First-principles data

When MnAlIrO₆ [P3̄1c] is calculated with r²SCAN+U, the average phonon frequency ⟨ω⟩ is 414 cm⁻¹, the Debye temperature from the first moment of the phonon density of states is 795 K, the largest gap in the phonon spectrum is 0 cm⁻¹, the vibrational zero-point energy is 77.0 meV per atom and the cV(298 K) is 0.432 J/(g K). We ran HSE06 + spin-orbit coupling on holes in AgCd2AlSe4 [I-42m] and found that its thermoelectric power at room temperature and a carrier density of 1e+18 cm⁻³ is 539 μV K⁻¹, its thermoelectric power at room temperature and a carrier density of 1e+19 cm⁻³ is 345 μV K⁻¹, its thermoelectric power at room temperature and a carrier density of 1e+20 cm⁻³ is 180 μV K⁻¹ and its thermoelectric power at room temperature and a carrier density of 1e+21 cm⁻³ is 89 μV K⁻¹. We ran r²SCAN+U on Rb₂CrF₅ [Pnma] (T/K = 300) and found that its median group speed of heat-carrying modes in the direction of best heat conduction is 1.5 km s⁻¹ and its median lifetime of heat-carrying phonons along the direction of highest thermal conductivity is 2.4 ps. When Pr₃Si₂S₈I [C2/c] (T/K = 300) is calculated with DFT (r2SCAN), the 50% quantile of the κL-weighted phonon frequency distribution is 33 cm⁻¹ and the 90% quantile of the κL-weighted phonon frequency distribution is 114 cm⁻¹. We ran DFT (r2SCAN) on Lu3CuO6 [P-1] and found that its 1D u_rms(Lu) at 298 K is 0.073 angstrom, its 1D u_rms(Cu) at 298 K is 0.062 angstrom and its 1D u_rms(O) at 298 K is 0.077 angstrom. When AgNiScF6 [P-31c] is calculated with r²SCAN+U and HSE06, the ε(0) is 6.5. When conduction electrons in Zn₄TeSe₃ [R3m] is calculated with r²SCAN + spin-orbit coupling, the thermoelectric power at 600 K and a carrier density of 1e+18 cm⁻³ is -323 μV K⁻¹, the thermoelectric power at 600 K and a carrier density of 1e+19 cm⁻³ is -146 μV K⁻¹ and the thermoelectric power at 600 K and a carrier density of 1e+20 cm⁻³ is -46 μV K⁻¹. We ran DFT (r2SCAN) on BeGeAsP [I2₁2₁2₁] (T/K = 600) and found that its lattice thermal conductivity is 21 W m-1 K-1, its isotopically pure lattice thermal conductivity is 22 W m-1 K-1, its κL at 100 nm grain size is 8.3 W m-1 K-1, its lattice heat diffusivity is 9.8 mm²/s, its volumetric specific heat at constant volume is 2.11 MJ/(m³ K) and its heat-capacity-weighted anharmonic linewidth (% of frequency) is 0.78. When Pt5ZnP [P4/mmm] is calculated with DFT (r2SCAN), the highest phonon energy ħω_max is 42 meV. We ran r²SCAN+rVV10 on InTe [R-3m] (at 600 K) and found that its median group speed of heat-carrying modes in the direction of best heat conduction is 1.2 km s⁻¹ and its median lifetime of heat-carrying phonons along the direction of highest thermal conductivity is 25 ps. When chromium niobate (CrNbO₄) [I4₁md] (T/K = 300) is calculated with r²SCAN+U, the median MFP of heat-carrying phonons is 33 nm, the median group velocity of heat-carrying phonons is 4.0 km s⁻¹ and the median phonon scattering time for heat-carrying modes is 5.5 ps. When electrons in YAuO2 [R-3m] is calculated with r²SCAN + spin-orbit coupling, the thermoelectric power at room temperature and a carrier density of 1e+18 cm⁻³ is -503 μV K⁻¹, the thermoelectric power at room temperature and a carrier density of 1e+19 cm⁻³ is -308 μV K⁻¹, the thermoelectric power at room temperature and a carrier density of 1e+20 cm⁻³ is -131 μV K⁻¹ and the thermoelectric power at room temperature and a carrier density of 1e+21 cm⁻³ is -34 μV K⁻¹.